Simulation summary

We ran r2SCAN meta-GGA on a Be dopant on a Cu site (Be_Cu) in cuprite cuprous oxide and found that its nearest-neighbour Be–O distance, charge state +1 is 1.51 Å, its off-centre displacement of the Be atom at charge +1 is 0.45 Å, its nearest-neighbour Be–O distance, charge state -1 is 1.56 Å and its off-centre displacement of the Be atom at charge -1 is 0.32 Å. We ran HSE06 hybrid DFT on a Be dopant on a Ga site (Be_Ga) in β-gallium oxide (space group C2/m, #12) (Wyckoff position 4i, 4-fold coordinated by O, average bond length 1.85 Å) and found that its nearest-neighbour Be–O distance, charge state +3 is 1.59 Å, its off-centre displacement of the Be atom at charge +3 is 1.68 Å, its nearest-neighbour Be–O distance, charge state +2 is 1.54 Å, its off-centre displacement of the Be atom at charge +2 is 0.43 Å, its nearest-neighbour Be–O distance, charge state +1 is 1.57 Å and its off-centre displacement of the Be atom at charge +1 is 0.40 Å. We ran HSE06 hybrid DFT on a Be dopant on a Hf site (Be_Hf) in t-hafnium oxide (remark: this charge state isn't settled) and found that its nearest-neighbour Be–O distance, charge state +2 is 1.70 Å, its off-centre displacement of the Be atom at charge +2 is 0.90 Å, its nearest-neighbour Be–O distance, charge state +1 is 1.67 Å, its off-centre displacement of the Be atom at charge +1 is 0.67 Å, its nearest-neighbour Be–O distance, charge state -2 is 1.63 Å and its off-centre displacement of the Be atom at charge -2 is 0.97 Å. We ran HSE06 hybrid DFT on a Be dopant on a Si site (Be_Si) in quartz (silica) (space group P3221, #154) (remark: this charge state isn't settled) and found that its nearest-neighbour Be–O distance, charge state +3 is 1.52 Å, its off-centre displacement of the Be atom at charge +3 is 2.22 Å, its nearest-neighbour Be–O distance, charge state +2 is 1.45 Å, its off-centre displacement of the Be atom at charge +2 is 1.82 Å, its nearest-neighbour Be–O distance, charge state 0 is 1.55 Å and its off-centre displacement of the Be atom at charge 0 is 0.06 Å. When a Be dopant on a Mg site (Be_Mg) in MgO (magnesium oxide) is calculated with HSE06 hybrid DFT (remark: this charge state isn't settled), the nearest-neighbour Be–O distance, charge state 0 is 1.65 Å and the off-centre displacement of the Be atom at charge 0 is 0.61 Å. When Be on Sn's site in rutile SnO2 (space group P42/mnm) is calculated with HSE06 hybrid DFT (remark: this charge state isn't settled), the nearest-neighbour Be–O distance, charge state -2 is 1.61 Å and the off-centre displacement of the Be atom at charge -2 is 0.82 Å. When a Be dopant on a Pb site (Be_Pb) in antiferroelectric lead zirconate (site 4g, CN = 4 (O), d_avg = 2.50 Å) is calculated with HSE06 hybrid DFT (remark: this charge state isn't settled), the nearest-neighbour Be–O distance, charge state +2 is 1.53 Å, the off-centre displacement of the Be atom at charge +2 is 1.82 Å, the nearest-neighbour Be–O distance, charge state 0 is 1.55 Å, the off-centre displacement of the Be atom at charge 0 is 1.36 Å, the nearest-neighbour Be–O distance, charge state -2 is 1.55 Å and the off-centre displacement of the Be atom at charge -2 is 1.54 Å. We ran DD-RSH-CAM on Be on Si's site in Si2ON2 (space group Cmc21) (remark: this charge state isn't settled) and found that its nearest-neighbour Be–O distance, charge state +2 is 1.45 Å, its off-centre displacement of the Be atom at charge +2 is 0.62 Å, its nearest-neighbour Be–O distance, charge state +1 is 1.51 Å, its off-centre displacement of the Be atom at charge +1 is 0.07 Å, its nearest-neighbour Be–O distance, charge state 0 is 1.53 Å and its off-centre displacement of the Be atom at charge 0 is 0.11 Å. We ran r2SCAN meta-GGA on a Be dopant on an In site (Be_In) in bixbyite indium oxide (Wyckoff position 24d, coordinated by 6 O at an average distance of 2.19 Å) and found that its nearest-neighbour Be–O distance, charge state -1 is 1.61 Å and its off-centre displacement of the Be atom at charge -1 is 0.76 Å. When a Be dopant on a Sn site (Be_Sn) in romarchite (tin monoxide) is calculated with DD-RSH-CAM, the nearest-neighbour Be–O distance, charge state 0 is 1.56 Å and the off-centre displacement of the Be atom at charge 0 is 1.13 Å.